DFT results

We ran r²SCAN on Rh2CoGe (I4/mmm) (on the lattice of Rh2CoPb) (remark: doubtful: it relaxed to a cell whose proportions differ from the given one's by over 8%) and found that its single-crystal elastic constant C33 is 93.43 GPa, its single-crystal elastic constant C44 is 42.25 GPa and its max. atomic spin moment ms is 2.174 μB.